According to DFT (PBEsol), rutile (TiO$_2$) (-1% [001] uniaxial strain) has a mean transverse strain ε$_{trans}$ of 0.335 %.

According to DFT (PBEsol), FeCo3PtNi3 [P-4m2] (-0.8% uniaxial strain along [001]) has a mean transverse strain ε$_{trans}$ of 0.311 %.

According to rev-vdW-DF2, h-BN [P63/mmc] (-1.5% uniaxial strain along [0001]) has a mean transverse strain ε$_{trans}$ of -0.004 %.

At the DFT (PBE) level, Li$_2$PbMgP$_2$O$_8$ [P$\bar{3}$, #147] (+0.8% [11$\bar{2}$0] uniaxial strain) shows a mean transverse strain ε$_{trans}$ of -0.226 %.

At the DFT (PBE) level, Al3GaS6 [R3] (+0.75% uniaxial strain along [0001]) shows a mean transverse strain ε$_{trans}$ of -0.158 %.

According to DFT (PBE), Ti$_7$Nb$_2$ [P$\bar{6}$m2, #187] (+1.6% [0001] uniaxial strain) has a mean transverse strain ε$_{trans}$ of -0.374 %.

According to DFT (r2SCAN), In$_3$AlP$_3$As [P3m1, #156] (+0.75% [0001] uniaxial strain) has a mean transverse strain ε$_{trans}$ of -0.159 %.

At the DFT (PBEsol) level, CdSiMoO$_6$ [P312, #149] (+3.6% [1$\bar{1}$00] uniaxial strain) shows a mean transverse strain ε$_{trans}$ of -1.285 %.

According to DFT (PBE), Ga$_3$AlN$_4$ [P3m1, #156] (-1.5% [0001] uniaxial strain) has a mean transverse strain ε$_{trans}$ of 0.290 %.

At the DFT (PBE) level, LiAgF$_2$ [R$\bar{3}$m, #166] (-2% [1$\bar{1}$00] uniaxial strain) shows a mean transverse strain ε$_{trans}$ of 0.461 %.

According to DFT (PBEsol), MgScPtSi [P63mc] (-3% uniaxial strain along [1-100]) has a mean transverse strain ε$_{trans}$ of 0.981 %.

According to DFT (PBEsol), Hf$_2$Si$_2$PI [P4mm, #99] (+2% [001] uniaxial strain) has a mean transverse strain ε$_{trans}$ of -0.318 %.

According to DFT (LDA), TaNbVN$_3$ [P3m1, #156] (+1.5% [0001] uniaxial strain) has a mean transverse strain ε$_{trans}$ of -0.272 %.

According to DFT (PBE), TiMoCN [P3m1, #156] (-0.5% [1$\bar{1}$00] uniaxial strain) has a mean transverse strain ε$_{trans}$ of 0.099 %.

According to DFT (PBE), MgZn3SnO6 [R3m] (+1% uniaxial strain along [1-100]) has a mean transverse strain ε$_{trans}$ of -0.397 %.

According to DFT (PBEsol), SnSSe [R3m, #160] (+0.8% [1$\bar{1}$00] uniaxial strain) has a mean transverse strain ε$_{trans}$ of -0.182 %.